Simulation summary

When an O atom (bonded to 2 Ga and 1 Zn; 3.55 Å from the defect) at interstitial H (charge -1; as H on metal; nearest metals Zn at 1.6 Å, In at 1.9 Å, Zn at 2.9 Å, In at 3.1 Å and Ga at 3.2 Å) in amorphous InGaZnO4 (cooled at 270 K/ps) is calculated with HSE06 on r2SCAN geometries (remark: such values missed their lab check; a learned potential made the glass; usually not the lowest form at this charge; the sign means little, as η is near 1), the oxygen-17 quadrupolar coupling C_Q is -3.91 MHz.